{"compound": "CuPdHf (110) surface", "space_group": "P4/mmm", "system": "4.7 Å film", "method": "r²SCAN", "E_vac − E_F [eV]": 4.2}
{"compound": "RhPt2Zn", "space_group": "Cmmm", "system": "Ni substituting for Rh, 1 in 8", "method": "BEEF-vdW", "DOS near E_F (about ±0.4 eV) [states/eV per atom]": 0.782}
{"compound": "CuAg₂Mg", "space_group": "Fm-3m", "method": "MACE-MPA-0 (machine-learned potential)", "K_0 [GPa]": 76}
{"compound": "ordered LiTaSe₁.₅S₀.₅", "space_group": "P3m1", "system": "P-on-Se substitution (P_Se) (site 3 of 3), 1 in 12", "method": "r²SCAN", "energy of substitution [eV]": 0.7}
{"compound": "SrIr2Ge2", "space_group": "I4/mmm", "method": "r²SCAN", "a-axis lattice constant [angstrom]": 4.200, "unit-cell edge length c [angstrom]": 10.80}
{"compound": "Np2NSb", "space_group": "R-3m", "system": "(11-20) surface, 8.3 Å film", "method": "LDA", "DOS near E_F (about ±0.2 eV) [states/eV per atom]": 3.056, "degree of spin polarisation around E_F [%]": 76.60}
{"compound": "Ag5BiTe6", "space_group": "C2/m", "system": "(010) surface, 18.6 Å film", "method": "SCAN+rVV10", "DOS near E_F (about ±0.2 eV) [states/eV per atom]": 0.545}
{"compound": "ZnTi", "space_group": "P4/mmm", "system": "Ta-on-Ti substitution (Ta_Ti), 1 in 16", "method": "GGA-PBEsol", "DOS near E_F (about ±0.4 eV) [states/eV per atom]": 0.969}
{"compound": "InNiCoSb", "space_group": "Pmma", "method": "GGA-PBEsol", "a-axis lattice constant [angstrom]": 4.977, "lattice parameter b [angstrom]": 3.951, "unit-cell edge length c [angstrom]": 6.806}
{"compound": "Cr₂W₆V₃", "system": "(110) surface slab, about 8 Å thick (on the ordered crystal's own axes)", "method": "PBEsol+DMFT", "highest long-lived on-site d-electron moment in the paramagnetic (PM) phase [Bohr magnetons]": 0.817, "maximum instantaneous local moment of a d shell [Bohr magnetons]": 2.319, "mass enhancement factor": 1.260}
{"compound": "AlMo₄Nb₂Ti (10-10) surface", "space_group": "R-3m", "system": "3.9 Å film", "method": "r²SCAN", "DOS near E_F (about ±0.2 eV) [states/eV per atom]": 1.040}
{"compound": "Ga₂MnTa", "space_group": "P4/mmm", "system": "neutral He at an interstitial site (Heᵢ), 32-atom cell", "method": "r2SCAN+rVV10", "DOS near E_F (about ±0.4 eV) [states/eV per atom]": 0.413, "degree of spin polarisation around E_F [%]": -9.87, "highest spin moment of any atom [Bohr magnetons]": 3.567}